Computed values

We ran B2GP-PLYP-D3(BJ)//ωB97X-D3(BJ) on the dissociation of gaseous MnCl(CO)4 into MnCl(CO)3 and CO (remark: not checked against measurements) and found that its bond dissociation energy at 0 K is 1.17 eV.